Simulation summary

DD-PBE0 gives a substitutional H on an O site in amorphous indium tin oxide (In/Sn = 9/1) (avg. over sites) (remark: a learned potential made the glass; not checked against measurements; some of its traps are shallow in r2SCAN, and may ionise in a larger cell; leaves out sites that trap nothing; at some sites another trap is over 1 eV lower) a (+1/-1) charge transition level below the CBM of -1.33 eV and an EC − ε(+1/-1) after any downhill hop in each charge state of -1.37 eV.